Calculated properties

YLuLa2O6 (P-3m1) / SG4 / wavenumber of the lowest-lying optical phonon at the Brillouin zone centre (negative if imaginary) -50.36 1/cm / average electronic part of the relative permittivity 4.457 / threshold energy for strong absorption (10 per micrometer) 4.348 eV / optical reflectance for 589 nm light 15.03 % / refractive index at 589 nm 2.266 / Im(ñ) at 589 nm 0.005
monoclinic Ge4H8N2S2 (C2/c) / rVV10 / wavenumber of the lowest-lying optical phonon at the Brillouin zone centre (negative if imaginary) 27.03 1/cm
orthorhombic OsP4 (C2221) / DFT-PBEsol / wavenumber of the lowest-lying optical phonon at the Brillouin zone centre (negative if imaginary) 128.7 1/cm
Ca2BiTaO6 (C2/m) / DFT-PBEsol / wavenumber of the lowest-lying optical phonon at the Brillouin zone centre (negative if imaginary) -63.59 1/cm
triclinic C16H15 (P-1) / r2SCAN+D3(BJ) / wavenumber of the lowest-lying optical phonon at the Brillouin zone centre (negative if imaginary) 50.90 1/cm
trigonal RuCs2F6 (P-3m1) / BLYP / wavenumber of the lowest-lying optical phonon at the Brillouin zone centre (negative if imaginary) 51.68 1/cm
trigonal Ni2AgCo7 (P3m1) / MACE-MPA-0 (machine-learned potential) / wavenumber of the lowest-lying optical phonon at the Brillouin zone centre (negative if imaginary) 36.43 1/cm
monoclinic C2H7ClN4O5 (P21/c), under 2 GPa / r2SCAN+D3(BJ) / wavenumber of the lowest-lying optical phonon at the Brillouin zone centre (negative if imaginary) 64.22 1/cm
trigonal AlB2P2Sb (P3m1) / DFT-PBEsol / wavenumber of the lowest-lying optical phonon at the Brillouin zone centre (negative if imaginary) 93.04 1/cm
rhombohedral CuFeO3 (R-3) / PET-OMat-S (machine-learned potential) / wavenumber of the lowest-lying optical phonon at the Brillouin zone centre (negative if imaginary) 170.7 1/cm
triclinic C4H12F4O2S2Sn2 (P-1) / rVV10 / wavenumber of the lowest-lying optical phonon at the Brillouin zone centre (negative if imaginary) 52.02 1/cm
orthorhombic CuMoZr6 (Pmmm) / DFT-PBEsol / wavenumber of the lowest-lying optical phonon at the Brillouin zone centre (negative if imaginary) 71.46 1/cm
triclinic C14H10In2Cl4O4 (P-1), fixed C14H10Al2Cl4O4 cell / rVV10 / wavenumber of the lowest-lying optical phonon at the Brillouin zone centre (negative if imaginary) 42.06 1/cm
cubic CoCr3 (Pm-3n) / PET-OMat-S (machine-learned potential) / wavenumber of the lowest-lying optical phonon at the Brillouin zone centre (negative if imaginary) 164.6 1/cm
C14H8ClNO2 (P212121), at 1.5 GPa / MACE-MPA-0+D3(BJ) (machine-learned potential) (remark: doubtful: it relaxed to a cell whose proportions differ from the given one's by over 8%) / wavenumber of the lowest-lying optical phonon at the Brillouin zone centre (negative if imaginary) 18.74 1/cm
rhombohedral InLaS2 (R-3m) / DFT-PBEsol / wavenumber of the lowest-lying optical phonon at the Brillouin zone centre (negative if imaginary) 53.30 1/cm